{"compound": "CrB-type NiB", "method": "MN15-L", "density of electronic states g(E) within roughly 0.2 eV on either side of the Fermi level [states/eV per atom]": 0.272, "average electron speed at the Fermi level [10⁵ m/s]": 4.849}
{"compound": "trigonal ordered HgBeSe0.5Te1.5", "space_group": "P3m1", "method": "PBEsol", "atomic volume [Å³/atom]": 27}